DFT results

ilmenite nickel titanate, point defect Al_Ni, 1 in 8 by r2SCAN+rVV10 => ΔE_sub -3.65 eV
Mo4W3 [R3m], point defect Cr_W (next to 4 Mo and 4 W), 1 in 12 by SevenNet-l3i5 (machine-learned potential) => ΔE_sub 0.24 eV
SiGe [I-4m2], In substituting for Si (next to 2 Ge and 2 Si), 1 in 15 by BLYP (remark: doubtful: it includes the strain energy of another functional's geometry) => ΔE_sub 0.85 eV
ordered PbSn2Se1.5Te1.5 [P2/m], point defect In_Sn (site 2 of 2), 1 in 8 by PBE (remark: doubtful: the cells may differ in a second way, such as a distortion that only some of them made, so their differences needn't come from the stated change) => ΔE_sub -0.01 eV
SnZrS3Se [P3m1], point defect Sb_Sn, 1 in 4 by PET-OMat-S+D3(BJ) (machine-learned potential) => ΔE_sub 1.02 eV
HfSnS4 [P2/m], Sc substituting for Hf, under +1.5% of biaxial strain in the (100) plane ({0001} on the underlying hexagonal axes), 1 in 4 by optB88-vdW => ΔE_sub 0.37 eV
NbTaHfC3 [I4mm], point defect Sn_Nb, 1 in 5 by vdW-DF (remark: doubtful: it includes the strain energy of another functional's geometry) => ΔE_sub 5.74 eV
ordered Sn0.25Si0.25Ge0.5 [I-42d], point defect As_Ge, 1 in 16 by r2SCAN (remark: doubtful) => ΔE_sub 0.42 eV
ZnSnF6 [Pm], Hf substituting for Sn, 1 in 4 by PBE (remark: doubtful) => ΔE_sub -6.60 eV
η2-AlCu [C2/m], Fe substituting for Al (next to 5 Al and 6 Cu), 1 in 15 by PET-OMat-S (machine-learned potential) => ΔE_sub 1.09 eV
SbNbS4 [P-6m2], W substituting for Nb, 1 in 4 by PBE+D3(BJ) => ΔE_sub 0.96 eV
ordered Mg0.5Zn0.5O [Pmn2_1], point defect Ni_Zn, 1 in 8 by PBE => ΔE_sub 2.24 eV